DFT results

With PET-MAD-S 1.6 (machine-learned potential), we obtain for hexagonal magnesium zinc silicide MgZnSi [P6̄m2] (remark: doubtful: it relaxed to a cell whose proportions differ from the given one's by over 8%) a ΔEf of 0.0 eV per atom.
With r2SCAN, we obtain for ScIn2AlO6 [P-6m2] a ΔEf of -2.6 eV per atom.
Calculations on monoclinic GaIn₃PSb₂As [Pm] with LDA (remark: doubtful: it includes the strain energy of another functional's geometry) yield a ΔEf of -0.1 eV per atom.
Calculations on orthorhombic AlB₅N₆ [Amm2] with MACE-MPA-0+D3(BJ) (machine-learned potential) yield a ΔEf of -1.1 eV per atom.